Crystal; Space group; Case; Method; Remark; Result
NO overlayer on tetragonal MoSi2(110) (mixed Mo/Si termination); -; A = 1.25 nm²; rev-vdW-DF2; at best metastable in rev-vdW-DF2; "work function at an adsorbate density of 0.8 nm⁻² 4.69 eV; Bader net charge per adsorbed species (mean) at 0.8/nm² -1.90 e; work function at an adsorbate density of 6.4 nm⁻² 5.38 eV; Bader net charge per adsorbed species (mean) at 6.4/nm² -0.75 e"
an adlayer of NiCp on Ni/Si-terminated NiSi(111); -; 1.16 nm² cell; rev-vdW-DF2; -; "work function at an adsorbate density of 3.5 nm⁻² 4.32 eV; Bader net charge per adsorbed species (mean) at 3.5/nm² -0.32 e; work function at an adsorbate density of 4.3 nm⁻² 4.34 eV; Bader net charge per adsorbed species (mean) at 4.3/nm² -0.35 e"
an adlayer of MeCp on Rh(211); -; 1.78 nm² cell; rev-vdW-DF2; -; "work function at an adsorbate density of 0.6 nm⁻² 4.66 eV; Bader net charge per adsorbed species (mean) at 0.6/nm² -0.10 e; work function at an adsorbate density of 1.1 nm⁻² 4.29 eV; Bader net charge per adsorbed species (mean) at 1.1/nm² -0.14 e; work function at an adsorbate density of 1.7 nm⁻² 4.05 eV; Bader net charge per adsorbed species (mean) at 1.7/nm² -0.20 e"
Mo; Im-3m; self-supporting film (orientation (111), thickness 2.28 nm), 25 ML thick; RPBE on rescaled r²SCAN geometries; this method missed its lab check on elements' work functions; work function 3.86 eV